- amorphous InGaZnO4 of low density (4.75 g/cm³), O atom (neighbours Ga at 1.85 Å (which has 4 O), Zn at 1.90 Å (4 O), Zn at 1.94 Å (4 O); 2.35 Å from the defect) at interstitial H (charge 0; as H on metal; nearest metals Zn at 1.8 Å, Zn at 1.8 Å, In at 2.7 Å, Ga at 2.9 Å and In at 3.1 Å): r2SCAN (remark: a learned potential made the glass; the structure isn't a minimum in HSE06; this form is never the stable one in HSE06) spin-up minus spin-down s-electron count in the atomic PAW sphere 0.006 electrons, atomic p spin population (PAW sphere) 0.103 electrons
- In-Ga-O in the amorphous phase (In:Ga at. ratio 1:1), O atom (neighbours In at 2.11 Å (which has 5 O), In at 2.21 Å (5 O), In at 2.21 Å (6 O), In at 2.34 Å (7 O); 2.97 Å from the defect) at an O vacancy holding two H (charge +1; as H2; the missing O was bonded to 1 In and 2 Ga; nearest metals Ga at 1.8 Å, In at 2.1 Å, Ga at 3.0 Å, Ga at 3.0 Å and Ga at 3.2 Å): HSE06 on r²SCAN geometries (remark: a learned potential made the glass; it may ionize in a larger cell; this form is never the stable one in HSE06) spin-up minus spin-down s-electron count in the atomic PAW sphere 0.010 electrons, atomic p spin population (PAW sphere) 0.067 electrons
- amorphous In-Ga-Zn oxide (In:Ga:Zn = 3:1:1), O atom (neighbours Ga at 1.84 Å (which has 3 O), In at 2.13 Å (5 O), In at 2.41 Å (6 O); 3.22 Å from the defect) at an O vacancy (charge +1; the missing O was bonded to 2 In, 1 Ga and 1 Zn; nearest metals Ga at 1.9 Å, In at 2.4 Å, In at 2.5 Å, Zn at 2.5 Å and In at 3.6 Å): HSE06 on r²SCAN geometries (remark: a learned potential made the glass; it may ionize in a larger cell; this form is never the stable one in HSE06) spin-up minus spin-down s-electron count in the atomic PAW sphere 0.007 electrons, atomic p spin population (PAW sphere) 0.022 electrons
- a-In–Ga–Zn–O with cation ratio In:Ga:Zn = 2:1:3, Zn atom (neighbours O at 1.91, 1.97 and 2.00 Å; nearest metal Zn at 2.86 Å; 2.16 Å from the defect) at an O vacancy (charge +1; the missing O was bonded to 1 In, 1 Ga and 2 Zn; nearest metals Ga at 1.8 Å, Zn at 2.2 Å, Zn at 2.3 Å, In at 2.5 Å and Zn at 3.5 Å): r2SCAN (remark: a learned potential made the glass; this form is never the stable one in HSE06) spin-up minus spin-down s-electron count in the atomic PAW sphere 0.006 electrons, atomic p spin population (PAW sphere) 0.010 electrons, n_d↑ − n_d↓ in the atom's PAW sphere 0.007 electrons
- Ga2O3 in the amorphous state, O atom (neighbours Ga at 1.82 Å (which has 3 O), Ga at 1.87 Å (5 O), Ga at 1.89 Å (5 O); 3.2 Å from the defect) at an O vacancy (charge +1; the missing O was bonded to 3 Ga; nearest metals Ga at 1.8 Å, Ga at 1.9 Å, Ga at 2.2 Å, Ga at 3.4 Å and Ga at 3.5 Å): r2SCAN (remark: a learned potential made the glass; this form is never the stable one in HSE06) spin-up minus spin-down s-electron count in the atomic PAW sphere 0.005 electrons, atomic p spin population (PAW sphere) 0.038 electrons
- amorphous Ga-Zn oxide (Ga:Zn = 5:1), Ga atom (neighbours O at 1.90, 1.91, 1.94 and 1.95 Å; nearest metal Ga at 2.66 Å; 2.36 Å from the defect) at an O vacancy (charge +1; the missing O was bonded to 3 Ga; nearest metals Ga at 1.9 Å, Ga at 2.1 Å, Ga at 2.4 Å, Ga at 2.4 Å and Ga at 3.2 Å): r2SCAN (remark: a learned potential made the glass; this form is never the stable one in HSE06) spin-up minus spin-down s-electron count in the atomic PAW sphere 0.050 electrons, atomic p spin population (PAW sphere) 0.059 electrons, n_d↑ − n_d↓ in the atom's PAW sphere 0.018 electrons
- amorphous In-Ga-Zn oxide (In:Ga:Zn = 1:3:2), O atom (neighbours Ga at 1.85 Å (which has 4 O), Zn at 2.07 Å (5 O), In at 2.09 Å (5 O); 2.71 Å from the defect) at an O vacancy (charge +1; the missing O was bonded to 2 In, 1 Ga and 1 Zn; nearest metals In at 2.1 Å, Zn at 2.2 Å, In at 2.4 Å, Ga at 3.0 Å and Zn at 3.1 Å): r2SCAN (remark: a learned potential made the glass; this form is never the stable one in HSE06) spin-up minus spin-down s-electron count in the atomic PAW sphere 0.009 electrons, atomic p spin population (PAW sphere) 0.044 electrons
- a-In–Ga–Zn–O with cation ratio In:Ga:Zn = 1:3:6, Ga atom (neighbours O at 1.85, 1.86 and 1.86 Å; nearest metal Zn at 2.72 Å; 1.78 Å from the defect) with the most spin in its sphere at an O vacancy (charge +1; the missing O was bonded to 1 Ga and 2 Zn; nearest metals Zn at 1.6 Å, Ga at 1.8 Å, Zn at 2.4 Å, Zn at 2.6 Å and Ga at 2.8 Å): HSE06 on r²SCAN geometries (remark: a learned potential made the glass; this form is never the stable one in HSE06) spin-up minus spin-down s-electron count in the atomic PAW sphere 0.094 electrons, atomic p spin population (PAW sphere) 0.117 electrons, n_d↑ − n_d↓ in the atom's PAW sphere 0.009 electrons